Crystal  Space group  System  Functional  Remark  Result
gas-phase ion-pair formation e⁻ + ZnMe(SiCl3) → Zn(SiCl3)⁺ + CH3⁻ + e⁻  -  -  PBE0-D3(BJ)//ωB97X-D3(BJ)  not checked against measurements  thermochemical threshold at 0 K 10.27 eV
SiC  P63mc  Hf on Si's site at the single Shockley stacking fault (4,2) on (0001), 6H polytype, Zhdanov numbers counted towards the Si face, charge 0  DFT (r2SCAN)  -  Bader charge of Hf at the site nearest the fault plane 2.07 e; distance between hafnium and its closest atom, for Hf on the site nearest the fault plane 2.086 angstrom; Bader charge of Hf far from the fault 2.10 e; Hf nearest-neighbour distance far from the fault plane 2.091 angstrom; ΔV_rel at a site remote from the fault plane 10.1 Å3
Ag + Re system (two neutral atoms in free space)  -  lowest electronic state found, spin-unrestricted  scalar-relativistic Hartree-Fock  unlike r2SCAN's  difference between the numbers of majority- and minority-spin electrons at 0.7 Å 4; difference between the numbers of majority- and minority-spin electrons at 0.8 Å 4
bare (110) face of molybdenum  -  reaction [C4H9S]* + Mo(NMe2)4 → NMe2* + [C4H9S]Mo(NMe2)3 (Mo(NMe2)4 = tetrakis(dimethylamido)molybdenum) at a full inhibitor layer of butanethiol (bound by BuSH → C4H9S* + ½ H2; 5.9 per nm²), 1.54 nm² cell, gas at 10 Pa  transition-state theory on optB88-vdW//r²SCAN+rVV10  not checked against measurements; an inhibitor lifts off the surface, over an unknown barrier; from a constrained structure, not a true saddle; with estimated vibrations  log10 of the rate constant from the adsorbed state in s⁻¹ at 250 °C -58.1
a-InGaZnO (In:Ga:Zn = 1:1:2)  -  Zn atom (bonded to 4 O; 2.52 Å from the defect) at interstitial H (charge +1; as a hydroxyl; nearest metals Zn at 2.2 Å, Zn at 2.5 Å, Zn at 2.5 Å, In at 2.7 Å and Zn at 3.1 Å)  DFT (r2SCAN)  not checked against measurements; a learned potential made the glass; without the cell's charged background, about 0.2 eV higher per unit of positive charge; with the core hole its sign may differ  ΔEB(Zn 1s, initial state) with respect to the pristine-film Zn average -0.49 eV; ΔEB(Zn 1s, initial state) with respect to the same site in the defect-free cell 0.11 eV
splitting of adsorbed SiCl₃I into adsorbed SiCl₂I and one chlorine adatom on the silicon-terminated (210) face of HfSi (axis lengths b < c < a)  -  -  harmonic transition-state theory on optB88-vdW//rev-vdW-DF2  the same calculation in rev-vdW-DF2 missed its lab check on barriers; it probably has a faster way to split; no saddle was found on the path  log10 of the reverse rate constant in s⁻¹ at 300 °C, per site at unit coverages 3.1; log10 of the reactive sticking probability at 300 °C 0.0
bare AlN(10-10) surface  -  surface Al atom (bonded to 3 N, and to C of the adsorbate; level with the adsorbate-free surface's top heavy atom) beside intact adsorbed AlMe2Cl, coverage 1.08 per nm²  r²SCAN ΔSCF on r²SCAN+rVV10 geometries  its lab check passed, but had no case like this; its calibration, in a metal, may not carry over; at best metastable, as a reacted form is lower  Al 2p3/2 core ionization energy (relative to the vacuum level of the surface with no adsorbate, calibrated using one experimental peak) 78.31 eV
gaseous POBr2  -  name: dibromooxophosphorus  binary-encounter-Bethe (BEB) theory on Hartree-Fock orbitals with an ωB97M-V threshold  not checked against measurements  total electron impact ionisation cross-section at 10 eV 0.0267 Å²; total electron impact ionisation cross-section at 12 eV 0.199 Å²; total electron impact ionisation cross-section at 15 eV 1.48 Å²; total electron impact ionisation cross-section at 20 eV 4.10 Å²; total electron impact ionisation cross-section at 30 eV 7.68 Å²; total electron impact ionisation cross-section at 50 eV 10.6 Å²